Computed values

## intermediate of the gas-phase ligand exchange Cu(acac)2 + SiCl4 → Cu(acac)Cl + SiCl3OC(CH3)(CHC(CH3)(O)), doublet, with both the old and the new bonds; acac: acetylacetonate
ωB97X-D3(BJ) results
Cu-O distance (bond that the reaction breaks): 2.02 Å
Cu-O Mayer bond order (bond that the reaction breaks): 0.49
Si-Cl distance (bond that the reaction breaks): 2.45 Å
Si-Cl Mayer bond order (bond that the reaction breaks): 0.59
Cu-Cl distance (bond that the reaction forms): 2.27 Å
Cu-Cl Mayer bond order (bond that the reaction forms): 0.68